Computed values

tetragonal MgGaAlSe4 in I-4 | r2SCAN+rVV10 and r2SCAN | polaron mass for holes: 1.4 m_0
CrWN2 in Amm2 | r2SCAN + SOC | Cr orbital magnetic moment (spin quantization axis along c): -0.010 μB | orbital magnetic moment of chromium with spins along the b axis: -0.012 μB
Nb3Mo on amorphous SiO2 | r²SCAN (remark: a learned potential made the glass) | unrelaxed work of separation: 1.972 J m-2
F-43m ZnSe(110) deposited on P2_1/m Bi2In4S9(001) | r2SCAN+rVV10 with HSE06 band edges (remark: this method missed its lab check) | conduction band lineup (ZnSe measured from Bi2In4S9): 0.67 eV
Y2CoIrGa4 in Amm2 | r²SCAN | unsigned quadrupole coupling constant (QCC) of Ir: 178 MHz | highest nuclear quadrupole resonance frequency of iridium: 100 MHz
AgHg2InS4 in Cm | GW (G0W0 from HSE06) | computed band gap E_g: 1.06 eV
tetragonal LaAuO in P4/nmm, N_O center, in the growth that favours it most | r2SCAN with HSE06 band edges (remark: further charges may be stable; The perfect crystal gains by a distortion that a defect or a carrier set off in another calculation, so it is probably unstable at 0 K, and these numbers are for the undistorted form) | formation energy E_f of the defect with charge -1 for a Fermi level at the top of the valence band: 1.17 eV
4H SiC(0001)A on Fddd Ag2SeO4(001) | r2SCAN+rVV10 with HSE06 band edges | valence band lineup (SiC measured from Ag2SeO4): 0.45 eV | conduction band lineup (SiC measured from Ag2SeO4): 1.56 eV
triclinic MnOF2 in P-1 | r2SCAN+U+rVV10 | hole mass m_h at 2° off the b-axis: 17 m_0
Imma Zn2SnO4(101) [spinel (111)]/Fm-3m HfO2(111) junction | r2SCAN+rVV10 | ideal work of separation: 0.75 J m-2 | interface dipole: 1.83 eV
3R-gallium selenide, V_Se center, site 3a at 0 0 0.48 | DD-RSH-CAM (remark: further charges may be stable) | ZPL energy for hole capture by the -1 charge state: 1.44 eV | relaxation energy for hole capture in charge state -1: 0.46 eV | avg. phonon energy (h⁺ capture at q = -1): 19 meV | Huang–Rhys factor S (lower bound, hole capture, q = -1): 24.2 | crossing-point barrier for nonradiative multiphonon hole capture by the center in charge state -1: 0.52 eV | photoluminescence peak energy for radiative recombination of a valence-band hole with the defect in charge state -1: 0.98 eV
NbFeCoZn in F-43m | r2SCAN + SOC | orbital moment of Fe for a-axis magnetisation: 0.044 μB
RbCoOs2O8 in C2/m | r2SCAN+U | EFG tensor eigenvalue V_zz for Os: 4.64 ×10²¹ V/m² | asymmetry parameter η of the Os EFG tensor: 0.45 | unsigned quadrupole coupling constant (QCC) of Os: 96.6 MHz | highest nuclear quadrupole resonance frequency of osmium: 49.9 MHz
Al2Se3 in Cc, Ti on Al's site, site 4a at 0.03 0.25 0.5 | DD-RSH-CAM | transition level ε(+/0) measured from the VBM: 0.60 eV | transition level ε(0/−) measured down from the CBM: 1.29 eV
Sr2Ir3PtSb4 in P-4m2 | r²SCAN | EFG tensor eigenvalue V_zz for Pt: 7.11 ×10²¹ V/m² | asymmetry parameter η of the Pt EFG tensor: 0.00
m-lanthanum niobate, Ti_Nb center, in the growth that favours it most | r2SCAN with HSE06 band edges | formation energy E_f of the defect with charge +2 for a Fermi level at the top of the valence band: -0.33 eV | formation energy E_f of the defect with charge 0 for a Fermi level at the top of the valence band: 1.92 eV | formation energy E_f of the defect with charge -1 for a Fermi level at the top of the valence band: 2.90 eV
monoclinic NaHgCdF6 in Pc | r²SCAN | unsigned quadrupole coupling constant (QCC) of Hg: 92.5 MHz | highest nuclear quadrupole resonance frequency of mercury: 52.6 MHz
monoclinic Y2AuZn in Pm | r²SCAN | EFG tensor eigenvalue V_zz for Au: 28.8 ×10²¹ V/m² | asymmetry parameter η of the Au EFG tensor: 0.05 | unsigned quadrupole coupling constant (QCC) of Au: 381 MHz | highest nuclear quadrupole resonance frequency of gold: 191 MHz
rhombohedral Ag2MnTeO6 in R3, at 600 K | r2SCAN+U | cubic anharmonicity of the forces at classical thermal amplitudes as a percentage of the harmonic term: 21 | percent of heat-carrying phonon scattering due to four-phonon processes: 21 | percent of lattice heat conduction due to interband phonon tunneling: 30
cubic BaAgAu4 in F-43m | r²SCAN | EFG tensor eigenvalue V_zz for Au: -25.0 ×10²¹ V/m² | asymmetry parameter η of the Au EFG tensor: 0.00 | unsigned quadrupole coupling constant (QCC) of Au: 331 MHz | highest nuclear quadrupole resonance frequency of gold: 165 MHz
Al0.25Ga0.75P0.3125Sb0.6875/InP heterojunction on InP(001) | HSE06 + SOC | conduction band lineup (InP measured from Al0.25Ga0.75P0.3125Sb0.6875): -0.666 eV | computed E_g(Al0.25Ga0.75P0.3125Sb0.6875): 1.214 eV
cubic Na8GeAs4 in Fd-3m, Ge_As center | r2SCAN with HSE06 band edges (remark: further charges may be stable) | transition level ε(+/0) measured from the VBM: 0.34 eV | transition level ε(+/0) measured down from the CBM: 0.37 eV
BaCoGa2 in Cmcm | r2SCAN + SOC | Ba orbital magnetic moment (spin quantization axis along c): -0.003 μB | orbital moment of Ba for a-axis magnetisation: -0.001 μB
Fd-3m C(111) contacted by Cmce Ga(001) | r2SCAN+rVV10 with HSE06 band edges (remark: this method failed a lab check: a barrier's change between two metals on one substrate) | n-type Schottky barrier: 4.11 eV | p-type Schottky barrier: 1.20 eV
monoclinic Ge3SeS2 in P2_1/m, free carriers (electrons) | r2SCAN + SOC (remark: The undoped crystal's own electrons and holes change the coefficient by 10 μV/K or more up to 10¹⁹ per cm³ at 900 K, and the second set's often at heavier doping and lower temperature too. Those values hang on the gap, and on giving electrons and holes the same relaxation time. r2SCAN usually makes a gap too narrow. HSE06 gives these bands a gap of 0.88 eV) | peak thermoelectric power factor per relaxation time at 900 K: 100 ×10¹⁰ W/(m K² s)
ZnSnSb2 in I-42d, interstitial Sn | HSE (remark: further charges may be stable) | transition level ε(2+/0) measured from the VBM: 0.51 eV | transition level ε(2+/0) measured down from the CBM: 0.06 eV
triclinic C26H8F2N4S4 in P-1 | r2SCAN+rVV10 shifted to the HSE06 gap | photon energy hν at the 10 per micron onset of direct absorption: 1.21 eV | 589 nm absorption coefficient due to k-conserving transitions: 24 per μm
monoclinic NaCaSiO3(OH) in P2_1, Al_Si center, in the growth that favours it most | r2SCAN with HSE06 band edges (remark: further charges may be stable) | defect formation enthalpy with the Fermi energy at midgap: 0.19 eV
P-62m CaAgAs(10-10) on P63mc CdS(0001)A | r2SCAN+rVV10 | ideal work of separation: 1.30 J m-2 | shortest distance across the interface: 2.79 angstrom | interface dipole: -1.30 eV
orthorhombic BaYAuS3 in Cmcm | r²SCAN | asymmetry parameter η of the Ba EFG tensor: 0.16
double perovskite strontium aluminum niobate, at 600 K | r²SCAN | lattice component of thermal conductivity (κ_l): 4.3 W/mK | lattice contribution to thermal conductivity in the isotopically pure limit: 4.3 W/mK | phonon thermal conductivity κ_ph in grains of size 100 nm: 4.0 W/mK | lattice contribution to the thermal diffusivity: 1.3 mm²/s | mode-heat-capacity-weighted average anharmonic linewidth as a percentage of frequency: 5.1 | cubic anharmonicity of the forces at classical thermal amplitudes as a percentage of the harmonic term: 16
orthorhombic BaYCuTe2S in Cmcm | r2SCAN + SOC (remark: The undoped crystal's own electrons and holes change the coefficient by 10 μV/K or more up to 10¹⁹ per cm³ at 900 K, and the second set's often at heavier doping and lower temperature too. Those values hang on the gap, and on giving electrons and holes the same relaxation time. r2SCAN usually makes a gap too narrow. HSE06 gives these bands a gap of 1.06 eV) | S_undoped(300 K) with DOS scattering: -262 μV K⁻¹